RPBE run on cubic ZrN (space group Fm-3m), uniaxial strain ⊥ (111), zero transverse strain (remark: not checked against measurements; in r2SCAN an instability sets in before the peak) finished: theoretical strength σ_th without Poisson contraction (uniaxial strain, first Cauchy stress peak) = 75.8 GPa, critical engineering strain ε_c at peak tensile stress = 45 %